{"formula": "non-crystalline In–Ga–Zn oxide with [In]:[Ga]:[Zn] = 3:2:1", "case": "In atom (bonded to 6 O; 2.81 Å from the defect) at interstitial H (charge -1; as a hydroxyl; nearest metals Ga at 2.6 Å, In at 2.7 Å, In at 2.8 Å, In at 3.0 Å and In at 3.4 Å)", "xc": "LAK on r2SCAN geometries", "remark": "such values missed their lab check, which had only other elements; a learned potential made the glass; it may ionize in a larger cell; metals trap two of the electrons, and in HSE06 such forms are almost never as stable as charge +1", "indium-115 quadrupolar coupling C_Q [MHz]": 247}